Calculated properties

rev-vdW-DF2 run on CH3C(CH)NCCH3 adsorbed on Si-terminated CoSi2(111) (remark: this method missed its lab check) finished: E_f [CH4(g)/NH3(g)/H2(g) reference] = 4.83 eV
r²SCAN+rVV10//rev-vdW-DF2 run on TaF2 on Si-terminated TaSi2(10-12) (remark: the same calculation in rev-vdW-DF2 missed its lab check) finished: formation energy referenced to solid Ta and gas-phase HF and H2 = -2.98 eV
r²SCAN+rVV10//rev-vdW-DF2 run on H adatom on Mo(110) already carrying 6.2 O atoms/nm², in-plane cell area 1.12 nm² (remark: the same calculation in rev-vdW-DF2 missed its lab check on clean surfaces) finished: ΔEf (vs. H2(g)) = -0.63 eV, adsorption energy difference from the bare surface (positive if weaker) = 0.19 eV
RPBE//rev-vdW-DF2 run on ZnI adsorbed on Cu(111) (remark: the same calculation in rev-vdW-DF2 missed its lab check; some starts fell apart, so it may be short-lived) finished: formation energy referenced to solid Zn and gas-phase HI and H2 = -1.42 eV
DD-PBE0 run on N2_i molecule in a-In-Ga-Zn-O at an In:Ga:Zn atomic ratio of 1:1:2, relative to N2 gas with EF at the conduction band minimum, for a void-adjacent site whose q = 0 configuration is molecular N2 with neither N metal-bound (remark: a learned potential made the glass; not checked against measurements; without dispersion; one site in one model; includes a lasting rearrangement of the glass) finished: formation energy of the defect in the 0 charge state = 1.32 eV
r²SCAN+rVV10//rev-vdW-DF2 run on CH3CH2CH2CH2 on the mixed aluminum/scandium-terminated Al3Sc (111) surface (remark: the same calculation in rev-vdW-DF2 missed its lab check) finished: formation energy referenced to gas-phase CH4 and H2 = 2.27 eV
DD-PBE0 run on N2 interstitial in melt-quenched amorphous InGaZnO4 (quench rate: 3 K/ps), relative to N2 gas with EF at the conduction band minimum, for a void-adjacent site whose q = 0 configuration is molecular N2 with neither N metal-bound (remark: a learned potential made the glass; not checked against measurements; without dispersion; one site in one model) finished: formation energy of the defect in the 0 charge state = 1.63 eV
RPBE//rev-vdW-DF2 run on Ni(CH2CCH2) on δ-Ni2Si(100), Ni-terminated, in the b < a < c axis setting (remark: the same calculation in rev-vdW-DF2 missed its lab check) finished: formation energy referenced to solid Ni and gas-phase CH4 and H2 = 3.87 eV
r²SCAN+rVV10//rev-vdW-DF2 run on Al(C2H5)3F on the γ-TiAl(110) surface terminated by Al (remark: the same calculation in rev-vdW-DF2 missed its lab check; the slab's lower magnetic state isn't used) finished: energy of formation from Al(s), CH4(g), HF(g) and H2(g) = 1.79 eV
optB88-vdW//rev-vdW-DF2 run on RhCl2* on Rh(111) (remark: the same calculation in rev-vdW-DF2 missed its lab check) finished: formation energy referenced to solid Rh and gas-phase HCl and H2 = -1.37 eV
DFT-r2SCAN run on O vacancy near the interface of SiO2 on the (0001) and (000-1) faces of 4H-SiC, 0.9 Å into the amorphous SiO2 from interface 1, the Si face, (0001), of 4H-SiC against SiO2, at a site bonded to 2 Si, Fermi level at the VBM of 4H-SiC, against O2 molecules (remark: one site in one model; not checked against measurements) finished: formation energy, charge state +2 = 5.91 eV, formation energy, charge state +1 = 6.22 eV, formation energy, charge state 0 = 5.65 eV
optB88-vdW//rev-vdW-DF2 run on Ta((CH3)3CNH2)N adsorbed on N-terminated ε-TaN(10-11) (remark: the same calculation in rev-vdW-DF2 missed its lab check) finished: energy of formation from Ta(s), CH4(g), NH3(g) and H2(g) = 0.12 eV
DFT-HSE06 run on Ga replacing Al near the interface of an amorphous Al2O3 layer on amorphous InGaZn4O7, 5.2 Å into the amorphous Al2O3 from interface 1, at a site bonded to 4 O, Fermi level at the VBM of amorphous InGaZn4O7, against α-Ga and fcc Al (remark: one site in one model; a hybrid's energy for a metal is a doubtful reference; not checked against measurements) finished: formation energy, charge state 0 = 2.91 eV
r²SCAN+rVV10//rev-vdW-DF2 run on SiH2CH3 on the mixed nickel/silicon-terminated NiSi (111) surface (remark: the same calculation in rev-vdW-DF2 missed its lab check) finished: E_f [CH4(g)/SiH4(g)/H2(g) reference] = -0.80 eV
rev-vdW-DF2 run on atomic H adsorbed on Ru(0001) precovered with 9.8 NH per nm², 1.02 nm² cell (remark: this method missed its lab check on clean surfaces) finished: ΔEf (vs. H2(g)) = -0.18 eV, adsorption energy difference from the bare surface (positive if weaker) = 0.44 eV
rev-vdW-DF2 run on CCHCO* on Co(0001) (remark: this method missed its lab check) finished: E_f [CH4(g)/H2O(g)/H2(g) reference] = 4.09 eV